Compound	Symmetry	Case	Functional	Remark	Result
interstitial O2 in a-InGaZnO4 (cooling rate 270 K/ps)	-	charge -2, as a peroxide ion, with O bonded to In at 2.11 Å, In at 2.26 Å, and O bonded to Zn at 2.00 Å, Ga at 2.03 Å	r²SCAN	a learned potential made the glass	d(O–O) 1.482 Å; highest harmonic frequency from a partial Hessian of the defect atoms only 864 cm⁻¹; mean Bader charge on those oxygen atoms -0.71 e
the reaction Ru(Me-amd)2(CO)2(g) + 10 N2O(g) → Ru(s) + 6 CO2(g) + 4 HCN(g) + 7 H2(g) + 10 N2(g)	-	Me-amd: N,N'-dimethylacetamidinate	ωB97M(2) with measured sublimation enthalpies	the same calculation in ωB97M-V missed its lab check	298 K reaction enthalpy -24.24 eV
amorphous SiO2 with 4.1 OH per nm²	-	reaction O-H* + HfCpCl3 → O-Hf(C5H5)Cl2* + HCl (HfCpCl3 = trichloro(cyclopentadienyl)hafnium), 1.45 nm² cell	r²SCAN+rVV10	one patch of a glass that a learned potential made; the slab has a lower form	d_TS(H–Cl) of the bond formed in the reaction 1.41 Å; d_TS(Hf–O) of the bond formed in the reaction 2.04 Å; d_TS(O–H) of the bond cleaved in the reaction 1.41 Å; d_TS(Hf–Cl) of the bond cleaved in the reaction 2.85 Å; lower bound on ν_imag of the transition state 234 cm⁻¹; ZPE correction to E_TS (reference: separated reactants) -0.08 eV
monoclinic hafnia	P21/c, #14	P substituting for O, charge 0, spin 1/2, on the O site with 3 Hf at a mean 2.08 Å, about C1 symmetry, nucleus: O with 3 Hf at 2.02 to 2.25 Å, 2.63 Å from the atom with the most spin	HSE	this charge is never the stable one	smallest-magnitude principal value of the ¹⁷O hyperfine tensor -6.83 MHz; ¹⁷O A-tensor eigenvalue of intermediate magnitude -7.08 MHz; ¹⁷O A-tensor eigenvalue of largest magnitude -36.9 MHz; core-polarization contribution to the ¹⁷O isotropic hyperfine coupling constant 8.26 MHz